ThCr2Si2-type TlCo2Se2
functional: r²SCAN
principal component of the electric field gradient at the thallium site: -4.35 ×10²¹ V/m²
Tl quadrupolar asymmetry parameter ηQ: 0.52
principal component of the electric field gradient at the cobalt site: 8.75 ×10²¹ V/m²
Co quadrupolar asymmetry parameter ηQ: 0.35
unsigned quadrupole coupling constant (QCC) of Co: 88.8 MHz
highest nuclear quadrupole resonance frequency of cobalt: 18.8 MHz

La5NiAg2 [No. 55]
functional: r²SCAN
principal component of the electric field gradient at the nickel site: -8.85 ×10²¹ V/m²
Ni quadrupolar asymmetry parameter ηQ: 0.34
unsigned quadrupole coupling constant (QCC) of Ni: 34.7 MHz
highest nuclear quadrupole resonance frequency of nickel: 17.7 MHz
principal component of the electric field gradient at the silver site: -9.63 ×10²¹ V/m²
Ag quadrupolar asymmetry parameter ηQ: 0.87

NaAgPuS3 [No. 11]
functional: r²SCAN
principal component of the electric field gradient at the sodium site: 0.31 ×10²¹ V/m²
Na quadrupolar asymmetry parameter ηQ: 0.30
unsigned quadrupole coupling constant (QCC) of Na: 0.781 MHz
highest nuclear quadrupole resonance frequency of sodium: 0.397 MHz
principal component of the electric field gradient at the silver site: -6.38 ×10²¹ V/m²
Ag quadrupolar asymmetry parameter ηQ: 0.18

Pd6Au3Sb [No. 11]
functional: r²SCAN
principal component of the electric field gradient at the antimony site: -8.26 ×10²¹ V/m²
Sb quadrupolar asymmetry parameter ηQ: 0.97
unsigned quadrupole coupling constant (QCC) of Sb: 109 MHz
highest nuclear quadrupole resonance frequency of antimony: 28.8 MHz

K2Tl3GaBr6 [No. 12]
functional: r2SCAN+rVV10
principal component of the electric field gradient at the potassium site: 0.22 ×10²¹ V/m²
K quadrupolar asymmetry parameter ηQ: 0.47
unsigned quadrupole coupling constant (QCC) of K: 0.316 MHz
highest nuclear quadrupole resonance frequency of potassium: 0.164 MHz
principal component of the electric field gradient at the gallium site: -0.61 ×10²¹ V/m²
Ga quadrupolar asymmetry parameter ηQ: 0.43

LiLaO2 [No. 14]
functional: r²SCAN
principal component of the electric field gradient at the lithium site: -0.106 ×10²¹ V/m²
Li quadrupolar asymmetry parameter ηQ: 0.68
unsigned quadrupole coupling constant (QCC) of Li: 0.102 MHz
highest nuclear quadrupole resonance frequency of lithium: 0.055 MHz
principal component of the electric field gradient at the lanthanum site: 7.41 ×10²¹ V/m²
La quadrupolar asymmetry parameter ηQ: 0.94

La2Pd5Si [No. 107]
functional: r²SCAN
principal component of the electric field gradient at the lanthanum site: 12.0 ×10²¹ V/m²
La quadrupolar asymmetry parameter ηQ: 0.25
unsigned quadrupole coupling constant (QCC) of La: 59.8 MHz
highest nuclear quadrupole resonance frequency of lanthanum: 12.7 MHz
principal component of the electric field gradient at the silicon site: 2.86 ×10²¹ V/m²
Si quadrupolar asymmetry parameter ηQ: 0.00

GeH2SI2 [Cmc21]
functional: r2SCAN+rVV10
principal component of the electric field gradient at the iodine site: 34.4 ×10²¹ V/m²
I quadrupolar asymmetry parameter ηQ: 0.31
unsigned quadrupole coupling constant (QCC) of I: 573 MHz
highest nuclear quadrupole resonance frequency of iodine: 169 MHz

La2Ir4CuGa3 [No. 115]
functional: r²SCAN
principal component of the electric field gradient at the lanthanum site: 0.95 ×10²¹ V/m²
La quadrupolar asymmetry parameter ηQ: 0.77
unsigned quadrupole coupling constant (QCC) of La: 4.75 MHz
highest nuclear quadrupole resonance frequency of lanthanum: 0.953 MHz
principal component of the electric field gradient at the copper site: -1.84 ×10²¹ V/m²
Cu quadrupolar asymmetry parameter ηQ: 0.00

NbWMo [Fmm2]
functional: r²SCAN
principal component of the electric field gradient at the molybdenum site: 1.01 ×10²¹ V/m²
Mo quadrupolar asymmetry parameter ηQ: 0.10
unsigned quadrupole coupling constant (QCC) of Mo: 0.538 MHz
highest nuclear quadrupole resonance frequency of molybdenum: 0.161 MHz

Fr2RbTaTe4 [No. 121]
functional: r2SCAN+rVV10
principal component of the electric field gradient at the francium site: -24.5 ×10²¹ V/m²
Fr quadrupolar asymmetry parameter ηQ: 0.33
principal component of the electric field gradient at the rubidium site: -5.86 ×10²¹ V/m²
Rb quadrupolar asymmetry parameter ηQ: 0.00
unsigned quadrupole coupling constant (QCC) of Rb: 18.9 MHz
highest nuclear quadrupole resonance frequency of rubidium: 9.46 MHz

AgPdPtO4 [Imma]
functional: r²SCAN
principal component of the electric field gradient at the silver site: -2.83 ×10²¹ V/m²
Ag quadrupolar asymmetry parameter ηQ: 0.28

Hf4In2BN [P-3m1]
functional: r²SCAN
principal component of the electric field gradient at the indium site: -25.0 ×10²¹ V/m²
In quadrupolar asymmetry parameter ηQ: 0.00
unsigned quadrupole coupling constant (QCC) of In: 467 MHz
highest nuclear quadrupole resonance frequency of indium: 77.8 MHz
principal component of the electric field gradient at the boron site: 0.29 ×10²¹ V/m²
B quadrupolar asymmetry parameter ηQ: 0.00

Mg4RhAu2 [No. 166]
functional: r²SCAN
principal component of the electric field gradient at the rhodium site: -1.66 ×10²¹ V/m²
Rh quadrupolar asymmetry parameter ηQ: 0.00

Y2ScAgN [P4/mmm]
functional: r²SCAN
principal component of the electric field gradient at the yttrium site: -10.1 ×10²¹ V/m²
Y quadrupolar asymmetry parameter ηQ: 0.11
principal component of the electric field gradient at the scandium site: -11.5 ×10²¹ V/m²
Sc quadrupolar asymmetry parameter ηQ: 0.00
unsigned quadrupole coupling constant (QCC) of Sc: 61.3 MHz
highest nuclear quadrupole resonance frequency of scandium: 13.1 MHz

KIBr4 [I4/mcm]
functional: r2SCAN+rVV10
principal component of the electric field gradient at the potassium site: 0.59 ×10²¹ V/m²
K quadrupolar asymmetry parameter ηQ: 0.00
unsigned quadrupole coupling constant (QCC) of K: 0.861 MHz
highest nuclear quadrupole resonance frequency of potassium: 0.430 MHz
principal component of the electric field gradient at the iodine site: -163 ×10²¹ V/m²
I quadrupolar asymmetry parameter ηQ: 0.01

AgBiSnS3 [No. 11]
functional: r2SCAN+rVV10
principal component of the electric field gradient at the silver site: -5.27 ×10²¹ V/m²
Ag quadrupolar asymmetry parameter ηQ: 0.67
principal component of the electric field gradient at the bismuth site: 11.3 ×10²¹ V/m²
Bi quadrupolar asymmetry parameter ηQ: 0.37
unsigned quadrupole coupling constant (QCC) of Bi: 115 MHz
highest nuclear quadrupole resonance frequency of bismuth: 19.0 MHz

Ca2TiNbO6 [P21/m]
functional: r2SCAN+U
principal component of the electric field gradient at the titanium site: 4.52 ×10²¹ V/m²
Ti quadrupolar asymmetry parameter ηQ: 0.46
unsigned quadrupole coupling constant (QCC) of Ti: 27.0 MHz
highest nuclear quadrupole resonance frequency of titanium: 5.66 MHz
principal component of the electric field gradient at the niobium site: 7.24 ×10²¹ V/m²
Nb quadrupolar asymmetry parameter ηQ: 0.16

Pd4Zn3In2 [No. 12]
functional: r²SCAN
principal component of the electric field gradient at the indium site: 6.63 ×10²¹ V/m²
In quadrupolar asymmetry parameter ηQ: 0.47
unsigned quadrupole coupling constant (QCC) of In: 124 MHz
highest nuclear quadrupole resonance frequency of indium: 20.3 MHz

CaPt5As [No. 148]
functional: r²SCAN
principal component of the electric field gradient at the arsenic site: -10.5 ×10²¹ V/m²
As quadrupolar asymmetry parameter ηQ: 0.00
unsigned quadrupole coupling constant (QCC) of As: 79.1 MHz
highest nuclear quadrupole resonance frequency of arsenic: 39.5 MHz

Sr2CrNpS6 [No. 14]
functional: r²SCAN
principal component of the electric field gradient at the strontium site: -2.36 ×10²¹ V/m²
Sr quadrupolar asymmetry parameter ηQ: 0.30
unsigned quadrupole coupling constant (QCC) of Sr: 17.4 MHz
highest nuclear quadrupole resonance frequency of strontium: 2.88 MHz
principal component of the electric field gradient at the chromium site: 0.85 ×10²¹ V/m²
Cr quadrupolar asymmetry parameter ηQ: 0.25

LaYCo2Si4 [No. 38]
functional: r²SCAN
principal component of the electric field gradient at the lanthanum site: 5.14 ×10²¹ V/m²
La quadrupolar asymmetry parameter ηQ: 0.54
unsigned quadrupole coupling constant (QCC) of La: 25.6 MHz
highest nuclear quadrupole resonance frequency of lanthanum: 5.32 MHz
principal component of the electric field gradient at the yttrium site: 2.36 ×10²¹ V/m²
Y quadrupolar asymmetry parameter ηQ: 0.37

Tl2Rh2SnS6 [P-31m]
functional: r²SCAN
principal component of the electric field gradient at the thallium site: -10.4 ×10²¹ V/m²
Tl quadrupolar asymmetry parameter ηQ: 0.00
principal component of the electric field gradient at the rhodium site: 1.71 ×10²¹ V/m²
Rh quadrupolar asymmetry parameter ηQ: 0.00
principal component of the electric field gradient at the tin site: 7.88 ×10²¹ V/m²
Sn quadrupolar asymmetry parameter ηQ: 0.00

Hf2Cu2Be15 [R-3m]
functional: r²SCAN
principal component of the electric field gradient at the hafnium site: -7.97 ×10²¹ V/m²
Hf quadrupolar asymmetry parameter ηQ: 0.00
unsigned quadrupole coupling constant (QCC) of Hf: 650 MHz
highest nuclear quadrupole resonance frequency of hafnium: 139 MHz
principal component of the electric field gradient at the copper site: -2.94 ×10²¹ V/m²
Cu quadrupolar asymmetry parameter ηQ: 0.00